Calculated properties

DFT (r2SCAN) run on zirconium niobium boride (ZrNbB2) (C2, #5), N_B defect (9-fold site), 1/14 substitution finished: electronic DOS in a window of about ±0.4 eV centered on the Fermi energy = 0.316 states/eV per atom
SOGGA11 run on As3In6N2P (P1, #1), Ge_As defect (site 2 of 3), 1/6 substitution finished: substitution energy E_sub = 0.76 eV